First-principles data

GeBiSbSe<sub>4</sub>, 2D form
functional: MS2
remark: doubtful
ionization energy: 5.75 eV

AlSe, 2D form, isotropic in-plane strain of +2%
functional: HSE06@PBE
ionization energy: 6.15 eV

ZnCl<sub>2</sub>, 2D form
functional: PBEsol+U
ionization energy: 7.83 eV

SnZnSe2, sheet
functional: HSE06@PBE
remark: doubtful
ionization energy: 5.81 eV

Sb2S3, sheet
functional: HSE06@PBE
ionization energy: 5.87 eV

ordered Sn<sub>0.5</sub>Ge<sub>0.5</sub>S<sub>2</sub>, 2D form
functional: PBEsol+D3
ionization energy: 6.49 eV

Bi<sub>2</sub>O<sub>2</sub>ClBr, 2D form
functional: DFT-r2SCAN
ionization energy: 7.62 eV

ordered GeS<sub>0.5</sub>Se<sub>1.5</sub>, 2D form
functional: DFT-PBEsol
remark: doubtful
ionization energy: 5.89 eV

InBr<sub>3</sub>, 2D form
functional: HSEsol
ionization energy: 8.19 eV

Sc2Sb2STe5, sheet
functional: DFT-PBEsol
remark: doubtful
ionization energy: 5.10 eV

B<sub>2</sub>NSb, 2D form, isotropic in-plane strain of +1.5%
functional: DFT (LDA)
ionization energy: 4.77 eV

AmOBr, 2D form, isotropic in-plane strain of +2.25%
functional: LDA+U+SOC
ionization energy: 6.45 eV

BiOBr, sheet
functional: SCAN
ionization energy: 7.58 eV

SnS2, sheet
functional: DFT-r2SCAN
ionization energy: 7.12 eV

ordered SnSe<sub>0.5</sub>Te<sub>0.5</sub>, 2D form, isotropic in-plane strain of -1%
functional: LAK
remark: doubtful: it relaxed to a cell whose proportions differ from the given one's by over 8%
ionization energy: 4.59 eV

Pb2SeTe, sheet
functional: rMS-RPBEl
ionization energy: 4.23 eV

SnInSbTe<sub>4</sub>, 2D form
functional: DFT (LDA)
remark: doubtful
ionization energy: 5.35 eV

AgF, 2D form, isotropic in-plane strain of -1%
functional: LAK
ionization energy: 5.24 eV

Pt<sub>3</sub>S<sub>2</sub>Te<sub>2</sub>Se<sub>2</sub>, 2D form
functional: optB86b-vdW
ionization energy: 5.26 eV

Ga2Te3, sheet
functional: PBEsol+D3
ionization energy: 4.66 eV

CrOCl, 2D form, -1% in-plane uniaxial strain perpendicular to the shortest lattice vector
functional: DFT-PBEsol
ionization energy: 5.47 eV

Al<sub>2</sub>Si<sub>2</sub>P<sub>3</sub>Br<sub>3</sub>, 2D form
functional: DFT-PBEsol
remark: doubtful
ionization energy: 6.21 eV

PbFI, 2D form
functional: r2SCAN-L
ionization energy: 6.66 eV

BiOI, sheet
functional: rSCAN
ionization energy: 6.63 eV

ordered W<sub>0.5</sub>Mo<sub>0.5</sub>O<sub>3</sub>, 2D form
functional: TASK
remark: doubtful
ionization energy: 8.66 eV

SnSe, sheet
functional: DFT-r2SCAN
remark: doubtful: it relaxed to a cell whose proportions differ from the given one's by over 8%
ionization energy: 4.73 eV

WMoS3Te, sheet, +0.8% biaxial strain in its plane
functional: DFT-r2SCAN
remark: doubtful
ionization energy: 5.98 eV

YI3, sheet
functional: PBEsol+U
ionization energy: 5.78 eV

SnS, sheet
functional: HSE06@PBE
ionization energy: 4.72 eV

GeSSe, 2D form
functional: DFT-PBEsol
remark: doubtful
ionization energy: 6.17 eV

ordered GeSe<sub>0.5</sub>Te<sub>0.5</sub>, 2D form
functional: sX-LDA
remark: doubtful
ionization energy: 4.41 eV

ScSbSeTe<sub>2</sub>, 2D form
functional: DFT-r2SCAN
remark: doubtful
ionization energy: 5.97 eV